- SnGe5S2Te4 (#8), +2% uniaxial deformation along [100], cell otherwise fixed: PBEsol frequency of the lowest Γ-point optical mode (negative values denote imaginary frequencies) 41.23 1/cm
- Li3AsSe3S (#8): r2SCAN frequency of the lowest Γ-point optical mode (negative values denote imaginary frequencies) 62.07 1/cm
- AgCuIn2Te4 (#121), (001) in-plane biaxial strain of +2%: PET-OMat-S (machine-learned potential) frequency of the lowest Γ-point optical mode (negative values denote imaginary frequencies) 37.54 1/cm
- In2Ga3AlAs6 (P3m1): PBEsol frequency of the lowest Γ-point optical mode (negative values denote imaginary frequencies) 31.54 1/cm, average κL at 300 K 14.33 W/(m·K), in-plane (⊥ c) lattice thermal conductivity at 300 K 16.68 W/(m·K), isotopically pure lattice thermal conductivity κ_pure at 300 K, averaged over x, y and z 14.42 W/(m·K)